According to HSE06, the (100) surface of Li2CoSiO4 [Pna21] (ending in LiCoO2 over SiO, from the bulk band edges) has an IP of 6.2 eV. According to HSE06, Li3Sr2NbN4 (001) [Pnnm] (top layer 2 Li (out of Li2SrN2), then SrN2 (out of Li2SrN2) and Li2Sr2Nb2N4, from the bulk band edges) has an IP of 3.3 eV. According to HSE06, CaGe(PO4)2 (311) [C2/c] (top layer O, then a half-occupied layer of O and O, from the bulk band edges) has an IP of 9.5 eV. According to HSE06, LaB2O4Cl (010) [P-1] (top layer Cl, then La, O and O, from the bulk band edges) has an IP of 8.3 eV. Measurements on CuO (monoclinic, C2/c) find an ionisation energy of 5.42 eV. At the r²SCAN level, a (201)-oriented surface of CuO (copper monoxide) [P4_2/mmc] (top layer Cu, then O, from the bulk band edges) shows an IP of 5.5 eV. At the HSE06 level, the (011) surface of Li3AuS2 [Ibam] (ending in half a plane of Li over S, from the bulk band edges) shows an IP of 5.5 eV. At the HSE06 level, ZnInF3 (041) [Cmcm] (top layer In, then F, F and Zn, from the bulk band edges) shows an IP of 4.7 eV. At the r²SCAN level, a (001)-oriented surface of MgP4 (magnesium tetraphosphide) [P2_1/c] (top layer a half-occupied layer of Mg, then P, from the bulk band edges) shows an IP of 4.7 eV.